Calculated properties

EAM (force field) gives Pt<sub>7</sub>Ag (Fm-3m) (at the lattice parameters of Pt<sub>7</sub>Ni) (remark: without LO-TO splitting) a maximum zone-center phonon frequency (no LO-TO splitting) of 212 cm^-1.
GGA-PBEsol gives La<sub>2</sub>NiGaC (P4/mmm) a bulk modulus B of 89 GPa.
optB88-vdW predicts that SrAu<sub>5</sub> (F-43m) (remark: doubtful) has a mean density of states in a window of roughly ±0.2 eV centred on E<sub>F</sub> of 0.351 states/eV per atom.
vdW-DF-cx gives HfZr<sub>3</sub>C<sub>4</sub> (Pm-3m) a calculated E<sub>g</sub> of 0.00 eV.
optB86b-vdW gives CaAu<sub>2</sub>GaGe (I4mm) an enthalpy of formation of -0.51 eV/atom.
r²SCAN gives ScRhZn4 (F-43m) (-1.2% uniaxial strain along [001]) (remark: without LO-TO splitting) a maximum zone-center phonon frequency (no LO-TO splitting) of 346 cm^-1.
GGA-PBEsol gives Ca<sub>3</sub>Sn<sub>2</sub>PbSe<sub>6</sub> (C2/m) a G<sub>VRH</sub> of 29.63 GPa, a Hill-averaged Young's modulus of 75.11 GPa, a ν<sub>H</sub> of 0.267, a longitudinal wave speed c<sub>L</sub> in a polycrystal of 4.132 km/s, a transverse wave speed c<sub>T</sub> in a polycrystalline solid of 2.329 km/s and a Debye characteristic temperature from elastic data of 259.4 K.
r²SCAN gives Cd2Sn2As2BiSb (C2) an enthalpy of formation of -0.09 eV/atom.
DFT-LDA predicts that KIrS2 (R3m) has a conduction-band effective mass of 0.40 m₀.
r²SCAN gives SnGe<sub>4</sub>Se<sub>2</sub>Te<sub>3</sub> (Cm) a mean atomic volume of 27.4 Å^3/atom.
r²SCAN predicts that Ge<sub>5</sub>SnS<sub>4</sub>Se<sub>2</sub> (P-3m1) has an enthalpy of formation of -0.18 eV/atom.
HSE predicts that BaZrAs<sub>2</sub>O<sub>8</sub> (C2/m) has an enthalpy of formation of -2.30 eV/atom.
LDA+U predicts that Mo<sub>2</sub>CrS<sub>2</sub>Se<sub>4</sub> (P3m1) (under biaxial strain of -3% in the (0001) plane, other dimensions fixed) (remark: not the ground state; doubtful) has an E(ε) − E(0) of 26.80 meV per atom and an avg. in-plane stress (+ = tension) of -8.127 GPa.
GGA-PBEsol predicts that RaPtBr<sub>6</sub> (R-3m) has an enthalpy of formation of -1.14 eV/atom.
GGA-PBEsol gives HfIr<sub>2</sub>Ga (I4/mmm) a Debye characteristic temperature from elastic data of 314.9 K.
PET-OMat-S+D3(BJ) (machine-learned potential) gives InAl<sub>7</sub>As<sub>5</sub>Bi<sub>3</sub> (R3m) a mean atomic volume of 26.8 Å^3/atom.
PET-MAD-S 1.6 (machine-learned potential) predicts that Ca<sub>2</sub>YCu<sub>3</sub> (P4/mmm) has a bulk modulus B of 48 GPa.
GGA-PBEsol gives chalcopyrite cadmium germanium arsenide a maximum zone-centre phonon frequency ω<sub>max</sub> of the modelled cell of 258.5 cm^-1.
r²SCAN predicts that B2 PdIn (uniaxial [111] strain of +2.25%, laterally clamped) (remark: without LO-TO splitting) has a maximum zone-center phonon frequency (no LO-TO splitting) of 137 cm^-1.
MACE-MPA-0 (machine-learned potential) predicts that LaAu2AgGa2 (P-3m1) has an enthalpy of formation of -0.54 eV/atom.
GGA-PBEsol gives BaZnS2 (R-3m) a conduction-band effective mass of 0.39 m₀.
rev-vdW-DF2 predicts that Ca<sub>2</sub>Ge<sub>4</sub>AsP<sub>3</sub> (Pm) ([010]–[001] shear strain: +2.25%) has a calculated E<sub>g</sub> of 0.00 eV.
HSE03 gives iron monosilicide (Pm-3m) (at a pressure of 3 GPa) (remark: doubtful: the average over energy may be far from the value at the Fermi level itself, and can even change the other way) a mean density of states in a window of roughly ±0.2 eV centred on E<sub>F</sub> of 0.061 states/eV per atom.
PET-MAD-S 1.6 (machine-learned potential) gives Hf<sub>4</sub>Si<sub>3</sub>Ge (Pm) a transverse wave speed c<sub>T</sub> in a polycrystalline solid of 2.783 km/s and a Debye characteristic temperature from elastic data of 356.4 K.